First-principles data

Calculations on NbCuSi$_2$ (P4/nmm) with DFT-r2SCAN yield a formation energy of -0.45 eV/atom. Calculations on the (11-20) surface of Y18Cu6GeSi5S42 (R3) with DFT-r2SCAN yield a surface energy of 0.69 J/m2. Calculations on CaZrMo(PO$_4$)$_3$ (R3c) with r²SCAN+U yield a formation energy of -2.88 eV/atom. With optB86b-vdW, we obtain for WTe2 (Pmn21) a mean surface energy of the equilibrium shape of 0.40 J/m², a share of the equilibrium shape on its main form of face of 63 %, a flatness of the equilibrium shape of 3.63, an elongation of the equilibrium shape of 1.1, a sphericity of the equilibrium shape of 0.70 and a formation energy of a 5 nm particle of 0.036 eV per atom. Calculations on a LaBiO$_4$(021) slab (C2/c) with DFT-r2SCAN yield an ionization potential of 5.75 eV. With DFT-r2SCAN, we obtain for Sc$_3$CO$_2$ (Immm) a formation energy of -2.56 eV/atom. With r²SCAN+rVV10, we obtain for Bi$_2$MoO$_6$ (Pca2$_1$) a formation energy of -1.80 eV/atom. With DFT-r2SCAN, we obtain for AgP (F$\bar{4}$3m) a magnetic moment of 0.00 μB/atom. Calculations on Sc$_7$Al$_8$TaF$_{48}$ (P$\bar{1}$) with DFT-r2SCAN yield a formation energy of -3.97 eV/atom. Calculations on K$_2$CoO$_4$ (Pnma) with DFT-r2SCAN yield a volume of 16.1 Å³/atom. Calculations on NiMn2N2 (I4/mmm) with DFT-r2SCAN yield a magnetic moment of 0.03 μB/atom. With DFT-HSE06, we obtain for CsPrZnTe$_3$ (Cmcm) (remark: 4f levels left out) a calculated least direct gap of 2.10 eV and a calculated band gap with spin-orbit coupling of 1.87 eV. In the lab, it shows a band gap of 2.12 eV (orthorhombic, approximate). With r²SCAN+rVV10, we obtain for a neutral missing Se atom (VSe) in wurtzite cadmium selenide (P6$_3$mc) a change of the net moment by a vacancy of 0.00 μB. With DFT-HSE06, we obtain for RaSm$_2$Mo$_4$O$_{16}$ (C2/c) (remark: 4f levels left out) a calculated least direct gap of 5.05 eV and a calculated band gap with spin-orbit coupling of 5.04 eV. Calculations on K$_2$UOS$_3$ (Immm) with DFT-r2SCAN yield a bulk modulus of 44 GPa. With r²SCAN+rVV10, we obtain for TlAsS$_2$ (P2$_1$/c) a shear modulus of 10 GPa and a Young's modulus of 27 GPa. Calculations on Sc$_3$Zr$_2$ (C2/m) with DFT-r2SCAN (remark: the magnetic order is undecided) yield a largest atomic moment of 0.33 μB, a magnetisation of 0.13 T, a size of the spin polarisation at Fermi level of 2 % and a lead of parallel spins over the best other order of 1 meV per magnetic atom. With r²SCAN, against HSE06's band edges, we obtain for Lu on Ge's site in Ge3N4 (P31c) a defect's acceptor level, above the valence-band top of 0.81 eV, a defect's deepest level, from the nearer band edge of 0.81 eV, a peak of the defect's emission of 2.36 eV and a defect's classical barrier to capture of 2.25 eV. Calculations on ordered Ga$_{0.5}$Al$_{0.5}$N (P3m1) with HSE06 with spin-orbit coupling where it matters, over all directions yield an electron effective mass of 0.26 m_e. Calculations on Sc$_{17}$SnB$_{36}$ (R$\bar{3}$m) with DFT-r2SCAN yield a formation energy of -0.82 eV/atom. With DFT-r2SCAN, we obtain for Y$_2$O$_2$(CO$_3$) (yttrium oxycarbonate) (Cmcm) a shear modulus of 57 GPa and a Young's modulus of 151 GPa. Calculations on ScZrAs2 (I41/amd) with DFT-r2SCAN yield a formation energy of -1.46 eV/atom. With QSGW with the vertex, we obtain for AgAsS$_2$ (R$\bar{3}$) a band gap by QSGW with the vertex of 2.63 eV and a least direct gap by QSGW with the vertex of 2.76 eV. In the lab, AgAsS2 (phase not stated) shows a band gap of 2.08 eV (295 K, indirect, polarization perpendicular to crystal axis, indirect absorption edge) and a smallest direct gap of 2.14 eV (293 K, photoconductivity spectral maximum). With DFT-r2SCAN, we obtain for the (103) surface of NdAu2Al2 (P4/nmm) a surface energy of 1.27 J/m2. Calculations on Ti$_6$N (P$\bar{3}$1m) with DFT-r2SCAN yield a formation energy of -0.60 eV/atom. Calculations on ScMoGe (P-62m) with DFT-r2SCAN yield a bulk modulus of 142 GPa. With DFT-HSE06, we obtain for RuTe8S7O32 (P1) a calculated band gap of 2.63 eV. Calculations on the (100) surface of CdGa4Sb4Se (Imm2) with DFT-r2SCAN yield a surface energy of 0.53 J/m2. Calculations on TiV$_3$O$_9$ (C2/m) with r²SCAN+U (remark: the magnetic order is undecided) yield a magnetic moment of 0.08 μB/atom. With r²SCAN+rVV10, we obtain for monoclinic hafnium molybdate (C2/c) a volume of 12.7 Å³/atom. Calculations on the (001) surface of AsTeSe4 (C2/m) with r²SCAN+D4 yield a surface energy of 0.20 J/m2. Calculations on Mg$_8$GaIr$_7$F$_{48}$ (R$\bar{3}$) with DFT-r2SCAN yield a shear modulus of 27 GPa and a Young's modulus of 62 GPa.